Calculated properties

## amorphous InGaZnO4 of low density (4.75 g/cm³), O atom (bonded to 2 Ga and 1 Zn; 3.44 Å from the defect) at interstitial H (charge -1; as H on metal; nearest metals In at 1.7 Å, Zn at 3.2 Å, Ga at 3.4 Å, Ga at 3.7 Å and Zn at 3.8 Å)
HSE06 on r2SCAN geometries results
remark: such values missed their lab check; a learned potential made the glass; usually not the lowest form at this charge
oxygen-17 quadrupolar coupling C_Q: 4.64 MHz